Computed values

* Fe2P-type CoNiP: r²SCAN (remark: the magnetic order is undecided) maximum local magnetic moment 0.49 Bohr magnetons, magnetization 0.00 T, magnitude of the spin polarization at the Fermi level 0.00 %, magnetic energy difference ΔE = E_other − EFM (lowest-energy other order) -2.4 meV per magnetic atom
* ReFePt2 [I4/mmm]: r²SCAN B0 272 GPa
* Rh2ZrS5 [C2/c]: r²SCAN+rVV10 magnetization M 0.0 μB/atom
* Al2W3N6 [Cmcm]: r²SCAN computed band gap 0.9 eV
* Ba(IO3)2 [P-3]: r²SCAN formation energy from the elements -1.1 eV/atom; vs experimental value: Ba(IO3)2 (C2/c): formation enthalpy -1027 kJ/mol (298 K)
* CuScO [P3]: r²SCAN computed band gap 0.0 eV
* LaIr2Al3 [Cmcm]: r²SCAN B0 130 GPa
* magnesium metasilicate [P-1]: r²SCAN shear modulus 89 GPa, Young's modulus (Y) 220 GPa; vs experimental value: MgSiO3 (orthorhombic perovskite, Pnma): shear modulus 184 GPa; MgSiO3 (phase not stated): Young's modulus 90 GPa (ceramic)
* CuMgO2 [C2/m]: r²SCAN volume per atom 10 Å^3/atom
* Mn6RhSi [Fm-3m]: r²SCAN maximum local magnetic moment 3.70 Bohr magnetons, magnetization 0.62 T, magnitude of the spin polarization at the Fermi level 28 %, magnetic energy difference ΔE = E_other − EFM (lowest-energy other order) -161 meV per magnetic atom
* RaBa2HfO5 [P4mm]: r²SCAN computed Eg (direct) 3.16 eV
* BiNbO3(O2) [P21/c]: r²SCAN+rVV10 formation energy from the elements -1.9 eV/atom
* BiUO4 [R-3m], (11-20) surface plane: r²SCAN surface energy σ 0.8 J m-2
* Lu2Fe3Ru [P63/mmc], (10-12) surface plane: r²SCAN surface energy σ 1.9 J m-2
* NbNi3P3 [Amm2]: PET-MAD, harmonic, on a structure that the potential relaxed and DFT didn't wavenumber of the lowest-lying q = 0 optical phonon computed with an ML potential (negative for an unstable mode) 24 cm⁻¹, highest zone-centre mode wavenumber from an ML force field neglecting LO/TO splitting 425 cm⁻¹, minimum phonon frequency over cell-doubling q-points with a machine-learned interatomic potential (negative values denote imaginary frequencies) 11 cm⁻¹, largest imaginary phonon frequency from a machine-learning potential (given as negative, 0 if none) 0 cm⁻¹, highest phonon wavenumber calculated with a machine-learning force field 452 cm⁻¹, average phonon frequency from a machine-learning interatomic potential 235 cm⁻¹
* Be2Al2O5 [C2/c]: r²SCAN magnetization M 0.0 μB/atom